Simulation summary

[DFT (r2SCAN)] Al/BeTe(001) interface: interface energy E_int = 0.698 J/m2
[r2SCAN with HSE06 band edges] YSi/InAlP2(001) interface (remark: this method failed a lab check: a barrier's change between two contacts on one III–V crystal; this method failed a lab check: a barrier's change between two nitrides or other such compounds on Si or Ge): electron Schottky barrier = 0.903 eV, hole Schottky barrier = 1.33 eV
[r2SCAN+rVV10 with HSE06 band edges] film of TiW(110) [bcc (110)] on Ca3SiO(001) (remark: this method failed a lab check: a barrier's change between two metals on one substrate): electron Schottky barrier = 0.481 eV, hole Schottky barrier = 0.0724 eV
[r2SCAN+rVV10 with HSE06 band edges] vertical AlOCl/HfS2 heterostructure of monolayers (remark: this method failed a lab check: barrier for holes): valence band offset (bottom layer relative to the top layer) = 1.99 eV
[DFT (PBEsol)] Ti6InSb in Pm-3, #200: E_form = -0.3 eV atom⁻¹
[r2SCAN+rVV10] K2PtCl4(111)/K2PdCl4(111) interface: interface separation energy = 0.458 J/m2, shortest nearest-neighbour distance across the interface = 3.18 angstrom, interfacial dipole energy = -0.142 eV
[r2SCAN+rVV10 with HSE06 band edges] Fm-3m Cu(111) on P42/m PdS(110) (remark: this method failed a lab check: a barrier's change between two metals on one substrate): electron Schottky barrier = -0.184 eV, hole Schottky barrier = 1.07 eV
[r2SCAN+rVV10] SiGe(110)/PtP2(100) interface: interface separation energy = 2.51 J/m2, shortest nearest-neighbour distance across the interface = 2.31 angstrom, interfacial dipole energy = -0.449 eV